First-principles data

Crystal  Space group  System  Method  Remark  Result
CdCu$_2$SeSnTe$_3$(010)  #8  terminated by CdSnTeSe over Cu, from the bulk band edges  r2SCAN+rVV10  -  valence band maximum below the vacuum level 5.04 eV
Ba6Ga5O  R-3c  (0001) surface, ending in half a plane of O over Ga  DFT-r2SCAN  -  surface energy 0.53 J/m²
alpha-aluminum oxide  -  Al-site Mg adjacent to Al-site Y ($\mathrm{Mg_{Al}}$–$\mathrm{Y_{Al}}$)  DFT-HSE06  -  pair binding energy (positive means attraction) for ($\mathrm{Mg_{Al}}$–$\mathrm{Y_{Al}}$)$^{••}$ from $\mathrm{Mg_{Al}}^{•}$ + $\mathrm{Y_{Al}}^{•}$ 0.22 eV; pair binding energy (positive means attraction) for ($\mathrm{Mg_{Al}}$–$\mathrm{Y_{Al}}$)$^{•}$ from $\mathrm{Mg_{Al}}^{×}$ + $\mathrm{Y_{Al}}^{•}$ 0.41 eV; pair binding energy (positive means attraction) for ($\mathrm{Mg_{Al}}$–$\mathrm{Y_{Al}}$)$^{×}$ from $\mathrm{Mg_{Al}}^{×}$ + $\mathrm{Y_{Al}}^{×}$ 0.42 eV; pair binding energy (positive means attraction) for ($\mathrm{Mg_{Al}}$–$\mathrm{Y_{Al}}$)′ from $\mathrm{Mg_{Al}}$′ + $\mathrm{Y_{Al}}^{×}$ 0.02 eV
GeInTe$_3$  #162  -  r2SCAN+rVV10  -  geometric thickness of one layer (without vdW radii) 3.79 Å; layer strain upon isolation from the bulk 0.0 %; interlayer distance in the bulk crystal 7.22 Å; minimum interlayer atom–atom distance 4.05 Å
Nd2CdGe2  P4/mbm  (201) surface, ending in Ge over Nd  DFT-r2SCAN  -  change in distance of the outermost Ge atoms from the slab midplane on relaxation -0.02 Å
AgAlO2  P63/mmc  Mg on Al's site, in equilibrium with the phases into which the crystal would decompose  r2SCAN with HSE06 band edges  further charges may be stable  formation energy ΔE$_f$ with the Fermi level at the center of the bandgap 0.66 eV
BaMo$_3$Te$_3$  #176  neutral Te vacancy ($\mathrm{V_{Te}}$), tellurium-rich environment  r2SCAN+rVV10  -  formation energy of the unrelaxed defect 3.28 eV; variation of the total magnetic moment 0.0 Bohr magnetons
Ba$_2$Si$_3$O$_8$ (dibarium trisilicate)  #4  (100) surface, terminated by O over Ba  DFT-r2SCAN  -  change in distance of the outermost O atoms from the slab midplane on relaxation -0.10 Å
perovskite GaO$_3$Y  #62  Y-site Zr ($\mathrm{Zr_{Y}}$), in the growth limit that most favours this defect  r2SCAN with HSE06 band edges  further charges may be stable  formation energy ΔE$_f$ with the Fermi level at the center of the bandgap 0.14 eV
CuLuS$_3$Sr  #63  Cu vacancy ($\mathrm{V_{Cu}}$), in the growth limit that most favours this defect  r2SCAN with HSE06 band edges  -  formation energy at the VBM for charge state +1 0.96 eV; formation energy at the VBM for charge state 0 0.92 eV; formation energy at the VBM for charge state -1 0.97 eV
ZrO$_2$ (zirconium dioxide)  #29  Zr self-interstitial ($\mathrm{Zr_{i}}$)  r2SCAN with HSE06 band edges  further charges may be stable  no. of unpaired e⁻ (charge +4) 0.00; no. of unpaired e⁻ (charge +3) 1; no. of unpaired e⁻ (charge +1) 1; no. of unpaired e⁻ (charge 0) 0.00
Zn2TeS  Cm  interstitial S  DFT-HSE06  further charges may be stable  (0/2-) transition level above the valence band 1.96 eV; (0/2-) transition level below the conduction band 0.14 eV
β-Si3N4  P63/m  Mg on Si's site next to interstitial O  DFT-HSE06  Mg_Si–O_i can rearrange into a lower defect  (-/2-) double acceptor level above the valence band 1.78 eV; (-/2-) double acceptor level below the conduction band 3.99 eV
CaCuO$_8$P$_2$Sr(010)  #2  terminated by O (out of SrO) over PO (out of CaPO$_2$), O, CaO (out of CaPO$_2$), O, Sr (out of SrO) and Cu  DFT-r2SCAN  -  change in distance of the outermost O atoms from the slab midplane on relaxation -0.18 Å
SrSiO3  Pm-3m  Eu on Sr's site, in the growth that favours it most  r2SCAN with HSE06 band edges  -  formation energy ΔE$_f$ with the Fermi level at the center of the bandgap -0.71 eV
HfZrO4  Pc  W on Hf's site next to interstitial H, an ordered alloy  PBE0  some electrons of W_Hf–H_i(-3) may be the host's own; some electrons of W_Hf–H_i(-5) may be the host's own; W_Hf–H_i(-5) may not be converged; the host may rearrange around W_Hf–H_i(-5)  (3-/5-) transition level above the valence band 5.69 eV
As$_2$BaGe$_2$  #105  -  r2SCAN+rVV10 with HSE06 band edges  -  Fermi-level limit for hole doping measured upward from the top of the valence band -0.64 eV; n-type pinning energy below the conduction band minimum -0.08 eV
beta′-NbRu(110)  -  terminated by NbRu over NbRu  DFT-r2SCAN  -  surface energy 1.87 J/m²
TlNO3-III  Pnma  (011) surface, ending in O over N and O  DFT-r2SCAN  -  change in distance of the outermost O atoms from the slab midplane on relaxation -0.22 Å
3C-silicon carbide  #216  Si-site Al adjacent to a Si vacancy ($\mathrm{Al_{Si}}$–$\mathrm{V_{Si}}$)  DFT-HSE06  Al_Si–v_Si(0) can rearrange into a lower defect; Al_Si–v_Si(-1) can rearrange into a lower defect; Al_Si–v_Si can rearrange into a lower defect  (0/-) acceptor level above the valence band 0.68 eV; (0/-) acceptor level below the conduction band 1.55 eV
CuGa<sub>2</sub>AsS<sub>2</sub>  I-4m2, No. 119  antisite gallium on the copper sublattice (Ga<sub>Cu</sub>)  r2SCAN with HSE06 band edges  -  (2+/+) double donor level above the valence band 1.10 eV; (2+/+) double donor level below the conduction band 0.06 eV; (+/0) donor level above the valence band 1.15 eV; (+/0) donor level below the conduction band 0.02 eV
Ca$_2$MoO$_4$(010)  #61  terminated by O over Ca  r2SCAN+U  -  change in distance of the outermost O atoms from the slab midplane on relaxation -0.20 Å
2H-molybdenum disulphide  #194  Mo-site Ir ($\mathrm{Ir_{Mo}}$), in the growth limit that most favours this defect  r2SCAN+rVV10 with HSE06 band edges  -  formation energy ΔE$_f$ with the Fermi level at the center of the bandgap 3.01 eV
hexagonal lanthana  #164  La-site Ge adjacent to La-site Zr ($\mathrm{Ge_{La}}$–$\mathrm{Zr_{La}}$)  DFT-HSE06  the host may rearrange around Ge_La–Zr_La(+3); shallow levels aren't counted  max. stable charge state 3 e
AlNiPd$_4$(010)  #65  terminated by 2 Pd over NiAl  DFT-r2SCAN  -  change in distance of the outermost Pd atoms from the slab midplane on relaxation 0.00 Å
Sr2Mg0.25Ca0.75WO6  I4/m  random alloy  DFT-HSE06  The cell didn't keep the structure that is given, since the atoms of one kind of site moved 0.35 Å together, so its values are those of a distorted form  calculated VBM–CBM gap 4.61 eV
Gd$_{0.25}$Y$_{0.75}$TaO$_4$  #15  disordered solid solution  DFT-r2SCAN  -  average Gd–O nearest-neighbor distance 2.39 Å; average Y–O nearest-neighbor distance 2.37 Å
C$_{18}$H$_{28}$Cl$_4$N$_4$O$_{10}$S$_2$Zn(010)  #2  terminated by 2 H (out of 3 H) over H (out of 3 H) and H, from the bulk band edges  r2SCAN+rVV10  -  CBM depth below vacuum 2.36 eV
Al$_2$CaTe$_4$  #125  Al vacancy ($\mathrm{V_{Al}}$), 2d site at (0.75, 0.25, 0.5)  r2SCAN+rVV10 with HSE06 band edges  further charges may be stable  ZPL energy for electron capture by the -2 charge state 0.65 eV; Franck–Condon shift for electron capture at charge -2 0.35 eV; mean phonon energy ħω for electron capture at q = -2 21 meV; lower-bound estimate of the Huang–Rhys parameter S for electron trapping in charge state -2 17.0; classical barrier for nonradiative electron capture in the -2 charge state 0.06 eV
As$_3$Be$_2$Ge$_2$P  #5  -  r2SCAN with HSE06 band edges  -  Fermi-level limit for hole doping measured upward from the top of the valence band -0.34 eV; n-type pinning energy below the conduction band minimum 0.11 eV
GeSSe  #14  Ge vacancy ($\mathrm{V_{Ge}}$)  r2SCAN+rVV10 with HSE06 band edges  further charges may be stable  no. of unpaired e⁻ (charge +2) 0.00; no. of unpaired e⁻ (charge 0) 0.00; no. of unpaired e⁻ (charge -1) 1; no. of unpaired e⁻ (charge -2) 0.00
ilmenite-type MgGeO3  R-3  Al on Mg's site  r2SCAN with HSE06 band edges  further charges may be stable  no. of unpaired e⁻ (charge +1) 0.00; no. of unpaired e⁻ (charge 0) 1